{"compound": "monoclinic CrAgBaTe3", "space_group": "P2_1/m", "system": "(010)-oriented surface, 8.5 Å slab", "method": "WC", "max. atomic spin moment ms [μ_B]": 3.395}
{"compound": "monoclinic Ti4HfC2N3", "space_group": "C2/m", "system": "neutral N vacancy defect (next to 2 Hf and 4 Ti), 30-atom supercell, referenced to the pure elements", "method": "PBEsol", "E_f [eV]": 2.9}
{"compound": "CuPS", "space_group": "Pnma", "system": "C substituting for P, 1 in 8", "method": "MS1", "DOS within ~0.4 eV of EF [states/eV per atom]": 0.219}
{"compound": "monoclinic PtMnSe4", "space_group": "C2/m", "system": "two-dimensional crystal, 1 monolayer", "method": "rVV10", "remark": "not the ground state", "max. atomic spin moment ms [μ_B]": 3.031}
{"compound": "monoclinic ZrHf3S4Te4", "space_group": "Pm", "system": "two-dimensional crystal, 1 monolayer", "method": "LDA", "DOS within ~0.2 eV of EF [states/eV per atom]": 0.145}
{"compound": "Ir2Cu3", "space_group": "R-3m", "system": "(10-11) surface, 6.9 Å film", "method": "r2SCAN", "average nearest-neighbor distance ⟨dNN⟩ [Å]": 2.478, "film thickness (nucleus to nucleus) [Å]": 5.827, "shortest interatomic distance [Å]": 2.438}
{"compound": "rhombohedral Li3SbS3", "space_group": "R-3", "system": "Mg substitutional on Sb, 1 out of 4", "method": "r2SCAN+D3(BJ)", "net spin magnetisation per cell [μ_B]": 1, "max. atomic spin moment ms [μ_B]": 0.154}
{"compound": "Zr2Te5S", "space_group": "Pm", "method": "LDA", "mean atomic volume [Å^3/atom]": 26}
{"compound": "rhombohedral ZnHg2CdS4", "space_group": "R3m", "method": "r2SCAN", "unit-cell edge length a [Å]": 4.079, "c-axis length [Å]": 40.38}
{"compound": "tetragonal V2Sc", "space_group": "I4/mmm", "method": "PBEsol", "mean atomic volume [Å^3/atom]": 16}
{"compound": "orthorhombic TlNa4I5", "space_group": "Immm", "method": "PBEsol+D3", "directionally averaged hole effective mass (harmonic mean) [m0]": 0.676}
{"compound": "CuBi4Te7", "space_group": "P-3m1", "system": "Ti substituting for Bi (site 2 of 2), 1 in 12", "method": "LDA", "DOS within ~0.4 eV of EF [states/eV per atom]": 0.467}
{"compound": "triclinic Hg6AsP3Cl4", "space_group": "P1", "method": "HSE06+D3", "mixing enthalpy with respect to P-1 Hg3As2Cl2 and P-1 Hg3P2Cl2 [meV/atom]": 2.645}
{"compound": "orthorhombic Al5NiPtBa", "space_group": "Imm2", "method": "PBEsol", "mean atomic volume [Å^3/atom]": 19}
{"compound": "TlSe-type InTlTe2", "system": "(101)-oriented surface, 10.8 Å slab", "method": "HSE06", "theoretical lowest direct bandgap [eV]": 1.508}
{"compound": "hexagonal CoFe2", "space_group": "P-6m2", "system": "(11-20)-oriented surface, 3.6 Å slab", "method": "HSEsol", "remark": "doubtful: the cells may differ in a second way, such as a distortion that only some of them made, so their differences needn't come from the stated change", "electron work function [eV]": 3.6}
{"compound": "tetragonal ZnPt5Rh4", "space_group": "P4/mmm", "method": "HSE06", "theoretical energy gap [eV]": 0.0}
{"compound": "trigonal Al3Cu2NiY3", "space_group": "P31m", "method": "r2SCAN+SOC", "DOS within ~0.4 eV of EF [states/eV per atom]": 0.684}
{"compound": "monoclinic SnPdSe3", "space_group": "C2/m", "system": "neutral Sn vacancy defect, 30-atom supercell, referenced to the pure elements", "method": "rVV10", "remark": "doubtful", "E_f [eV]": 2.7}
{"compound": "FrRb2Au3Bi2", "space_group": "R-3m", "system": "Ge substituting for Bi, 1 in 8", "method": "LAK", "remark": "doubtful: the moment doesn't fit the electron count, so bands are partly filled on this k-mesh", "net spin magnetisation per cell [μ_B]": 0.750, "max. atomic spin moment ms [μ_B]": 0.115}
{"compound": "delta-Pd2Al3", "space_group": "P-3m1", "method": "r2SCAN", "unit-cell edge length a [Å]": 4.216, "c-axis length [Å]": 5.165, "experimental value": "a = 4.21, c = 5.15 Å"}
{"compound": "orthorhombic GaV3C", "space_group": "Cmcm", "method": "HSE12", "DOS within ~0.2 eV of EF [states/eV per atom]": 0.306}
{"compound": "tetragonal IrTiO4", "space_group": "I4_1md", "system": "(110)-oriented surface, 6.9 Å slab", "method": "r2SCAN+rVV10", "electron work function [eV]": 6.6}
{"compound": "ramsdellite-type TiO2", "system": "Pb substitutional on Ti, 1 out of 8", "method": "HSE06", "unit-cell edge length a [Å]": 9.617, "unit cell dimension b [Å]": 3.004, "c-axis length [Å]": 4.944, "mean distance between the dopant and its 6 nearest neighbours [Å]": 2.129, "atomic volume change ΔΩ/Ω0 [%]": 4.806}
{"compound": "hexagonal CuYbSb", "space_group": "P6_3/mmc", "system": "neutral Cu vacancy defect, 24-atom supercell, referenced to the pure elements", "method": "r2SCAN", "remark": "doubtful", "E_f [eV]": -0.3}
{"compound": "tetragonal Mn4N3", "space_group": "I4/mmm", "method": "r2SCAN", "unit-cell edge length a [Å]": 4.165, "c-axis length [Å]": 8.148}
{"compound": "LaCoNiGa5", "space_group": "Imm2", "method": "HSE06", "E_f [eV per atom]": -0.5}
{"compound": "Sn2GeSi3N8", "space_group": "Cm", "system": "O substituting for N (site 1 of 6), 1 in 16", "method": "MACE-MPA-0 (machine-learned potential)", "ΔE_sub [eV]": -2.6}
{"compound": "TiNbW2Al12", "space_group": "Pmmm", "system": "neutral Al vacancy (site 1 of 6), 32-atom cell", "method": "r2SCAN", "average outward displacement of the defect's nearest neighbors [Å]": -0.039, "max. displacement of host atoms [Å]": 0.085}
{"compound": "orthorhombic TiNbZrGe2", "space_group": "Cmmm", "method": "LDA", "remark": "doubtful: it includes the strain energy of another functional's geometry", "E_f [eV per atom]": -0.7}
{"compound": "tetragonal Ir4Mg8Sr", "space_group": "I4/mmm", "system": "neutral Ir vacancy defect, 52-atom supercell, referenced to the pure elements", "method": "r2SCAN", "remark": "doubtful: the cell's symmetry or starting geometry may have kept it from a lower structure", "E_f [eV]": 1.9}
{"compound": "La4Cu8As5P", "space_group": "C2", "method": "HSE06", "remark": "doubtful: it includes the strain energy of another functional's geometry", "E_f [eV per atom]": -0.7}